First-principles data

| compound | space group | system | functional | remark | result |
|---|---|---|---|---|---|
| hexagonal TiN(11-20) | P-6m2, hexagonal | film 7.2 angstroms in thickness | PBEsol | - | surface energy σ 2.56 J/m2 |
| GeC | P-6m2 | sheet, 3 layers | HSE06@PBE | - | theoretical direct gap E$_{g}$,dir 2.231 eV |
| monoclinic RuNiSi$_{2}$(001) | P2$_{1}$, monoclinic | film 4.6 angstroms in thickness | PBE | doubtful: it includes the strain energy of another functional's geometry | surface energy σ 1.76 J/m2 |
| monoclinic Ga$_{3}$B$_{3}$AsSb$_{5}$ | Cm, monoclinic | - | PET-OMat-S (machine-learned potential) | - | G$_{VRH}$ 38.91 GPa; aggregate Young's modulus Y (VRH) 97.07 GPa; frequency of the highest optical mode at Γ in the computed cell 538.0 cm-1 |
| trigonal Cs$_{2}$PdC$_{2}$(11-20) | P-3m1, trigonal | film 8.6 angstroms in thickness | PBE | - | avg. NN distance r$_{NN}$ 2.164 Å; vertical distance between the film's topmost and bottommost nuclei 5.854 Å; minimum interatomic distance 1.272 Å |
| trigonal In$_{2}$NAs | P3m1, trigonal | - | AM05 | doubtful: it includes the strain energy of another functional's geometry | ΔH$_{f}$ 0.16 eV atom⁻¹ |
| monoclinic CdHgZn$_{2}$S$_{4}$(010) | Cm, monoclinic | film 7.9 angstroms in thickness | HSE06@PBE | - | theoretical energy band gap 2.81 eV |
| orthorhombic Zn$_{3}$O$_{2}$S(100) | Imm2, orthorhombic | film 5.2 angstroms in thickness | PBE | - | theoretical energy band gap 1.86 eV |
| hexagonal Cs$_{2}$Cd$_{2}$Cl$_{3}$Br$_{3}$ | P-6m2, hexagonal | - | PBE | - | volume per atom 35.3 Å³/atom |
| La2Zn17 | R-3m | Hf substituting for La, 1 in 4 | r2SCAN | - | average DOS within approximately ±0.4 eV of the Fermi level 0.232 states/eV per atom |
| Zr3CN | R-3 | (0001) surface, 15.8 Å film | PET-OMat-S (machine-learned potential) | - | surface energy σ 2.62 J/m2 |
| tetragonal Hf$_{2}$Ta$_{3}$C$_{5}$(110) | I4/mmm, tetragonal | film 6.8 angstroms in thickness | r2SCAN+rVV10 | - | vacuum work function 3.46 eV |